Rb2TbYO4 (P-3m1), Mg on Y's site
functional: HSE06
remark: further charges may be stable; 4f levels left out
(-/+) level relative to the valence band maximum: 1.03 eV
(-/+) level's depth below the conduction band minimum: 4.27 eV

2H-WSe$_{2}$, P$_{\mathrm{W}}$, in the growth that favours it most
functional: r²SCAN+rVV10 with HSE06 band edges
remark: further charges may be stable
E$_{form}$ at the VBM (q = +1): 2.67 eV
E$_{form}$ at the VBM (q = 0): 2.61 eV
E$_{form}$ at the VBM (q = -1): 3.13 eV

antifluorite Mg2Sn (Fm-3m), Sb on Sn's site
functional: r²SCAN with HSE06 band edges
(0/+) level relative to the valence band maximum: 0.19 eV
(0/+) level's depth below the conduction band minimum: 0.01 eV

(010)-oriented Hf$_{2}$CuSi$_{4}$ surface (Cmcm, no. 63), outermost layer Si, subsurface Hf
functional: r2SCAN
half the trace of the surface stress tensor (tensile positive): 0.6 N/m

Cr$_{2}$Ga$_{0.25}$Al$_{0.75}$C (P6$_{3}$/mmc, no. 194), substitutionally disordered alloy
functional: r2SCAN
formation energy: -0.12 eV/atom

rock-salt CaS (Fm$\bar{3}$m, no. 225), Cl$_{\mathrm{S}}$, in the growth that favours it most
functional: r²SCAN with HSE06 band edges
defect formation energy E^f for a mid-gap Fermi level: -1.42 eV

Mg2CoH5 (P4/nmm), (101) surface, ending in Mg2H3 over 2 H
functional: r2SCAN
specific surface energy: 0.65 J/m²

InGaZnO4 (P2/m), Sn on In's site next to a vacancy of Ga, an ordered alloy
functional: HSE06
remark: Sn_In–v_Ga(+2) can rearrange into a lower defect; the host may rearrange around Sn_In–v_Ga(+2); the host may rearrange around Sn_In–v_Ga(+1)
(+/2+) level relative to the valence band maximum: 0.43 eV
(+/2+) level's depth below the conduction band minimum: 2.55 eV

Ca$_{5}$Ga$_{2}$As$_{6}$ (Pbam, no. 55), O$_{\mathrm{As}}$, site 4h at 0.02 0.41 0.5, in the growth that favours it most
functional: r²SCAN with HSE06 band edges
remark: further charges may be stable
E$_{form}$ at the VBM (q = -1): 1.34 eV

K2NiF4-type Ca$_{2}$GeO$_{4}$, V$_{\mathrm{Ge}}$
functional: r²SCAN with HSE06 band edges
PL FWHM (300 K, electron capture, initial charge -3): 0.61 eV

SrCu$_{2}$GeSe$_{4}$ (Ama2, no. 40), Sb$_{\mathrm{Ge}}$
functional: r²SCAN with HSE06 band edges
PL FWHM (300 K, electron capture, initial charge +1): 0.28 eV

tetragonal AgCuCdSnSe4(110) surface (#82), terminated by CuSnSe2 over Se and, on the other side, terminated by Se over AgCd
functional: r²SCAN+rVV10
average surface formation energy: 0.53 J/m²
half the trace of the mean surface stress tensor (tensile positive): 0.3 N/m

(001)-oriented Cd$_{2}$GeAs$_{4}$ surface (Pnma, no. 62), outermost layer 2 As, subsurface 2 Cd, from the bulk band edges
functional: r2SCAN
valence band maximum below the vacuum level: 4.66 eV

Tl$_{2}$HfSe$_{3}$ (P2$_{1}$/m, no. 11), Hf$_{\mathrm{i}}$, in the growth that favours it most
functional: r²SCAN+rVV10 with HSE06 band edges
remark: further charges may be stable
E$_{form}$ at the VBM (q = +4): 1.56 eV
E$_{form}$ at the VBM (q = +3): 1.67 eV
E$_{form}$ at the VBM (q = +2): 2.04 eV
E$_{form}$ at the VBM (q = +1): 2.94 eV

Gd$_{0.5}$Bi$_{1.5}$Sn$_{2}$O$_{7}$ (Fd$\bar{3}$m, no. 227), substitutionally disordered alloy
functional: HSE06
remark: The cell didn't keep the structure that is given, since the atoms of one kind of site moved 0.29 Å together, so its values are those of a distorted form
calculated energy gap: 4.29 eV

NaCl-type CdS, P$_{\mathrm{S}}$
functional: r²SCAN with HSE06 band edges
spectral width of the emission at T = 300 K (h⁺ capture, initial q = -1): 0.29 eV